First-principles data

Calculations on the (001) monoclinic LiBeN surface (P21/c, No. 14) (4.7 Å thick film) with HSE yield a CBM depth below vacuum of 3.47 eV.
Calculations on the (11-20) surface of Ga3AlP2Sb2 (P3m1) (10.2 Å film) with r²SCAN yield a CBM depth below vacuum of 3.91 eV.
With r²SCAN, we obtain for the (10-10) trigonal ScAgTe2 surface (P-3m1, No. 164) (10.8 Å thick film) a CBM depth below vacuum of 4.58 eV.
With r2SCAN+SOC, we obtain for the (110) cubic ZrNH surface (F-43m, No. 216) (8.8 Å thick film) a CBM depth below vacuum of 2.82 eV.
Calculations on a neutral S vacancy (next to 3 Al and 1 Ga) in a sheet of GaAlS3 (20-atom cell) with BLYP (remark: doubtful) yield a CBM depth below vacuum of 3.57 eV.
Calculations on the (010) monoclinic HgGa2Se2 surface (C2/m, No. 12) (9.3 Å thick film) with TM yield a CBM depth below vacuum of 4.09 eV.
With HSE, we obtain for the (110) tetragonal NaAlSe2 surface (I-42d, No. 122) (4.7 Å thick film) a CBM depth below vacuum of 2.54 eV.
Calculations on the (11-20) surface of LiBC (P63/mmc) (5.5 Å film) with revTPSS yield a CBM depth below vacuum of 3.21 eV.
With r²SCAN, we obtain for the (001) monoclinic Sr4O3F2 surface (C2/m, No. 12) (15.3 Å thick film) a CBM depth below vacuum of 0.93 eV.
With DFT-LDA, we obtain for the (100) surface of MgZnS2 (Pnma) (9.4 Å film) a CBM depth below vacuum of 3.89 eV.
With r²SCAN, we obtain for the (010) surface of SrCaHgAs2 (Cmc21) (17.0 Å film) a CBM depth below vacuum of 2.26 eV.
Calculations on the (010) monoclinic BaWN3 surface (C2/m, No. 12) (5.8 Å thick film) with vdW-DF-cx yield a CBM depth below vacuum of 1.53 eV.